Simulation summary

When Cr3TeBr7 [P3m1] is calculated with DFT-HSE06, the calculated E_g (1L) is 2.49 eV.
We ran r2SCAN+rVV10 on tetragonal AuSrBa [I4mm] and found that its shortest Sr–Au bond length is 3.27 angstrom and its shortest Ba–Au bond length is 3.40 angstrom.